Computed values

1. ordered Ba0.5Sr0.5MoO4 (#6), (100) biaxial strain, ε = -0.8%: PET-OMAD-S (machine-learned potential) strain-induced change in total energy 0.275 meV per atom, average in-plane stress (σxx + σyy)/2 (tensile > 0) -0.341 GPa
2. InAl2N3 (#119), under uniaxial strain of -3% in the [110] direction: PET-MAD-S 1.6 (machine-learned potential) strain-induced change in total energy 5.271 meV per atom, uniaxial stress (tension positive) -4.478 GPa
3. MoN2 (P-6m2), -1% biaxial strain in the (0001) plane: OFR2 strain-induced change in total energy 4.154 meV per atom, average in-plane stress (σxx + σyy)/2 (tensile > 0) -6.715 GPa
4. SbAsN6 (#146), +1.5% uniaxial deformation along [11-20], cell otherwise fixed: PBEsol strain-induced change in total energy 1.060 meV per atom, uniaxial stress (tension positive) 1.872 GPa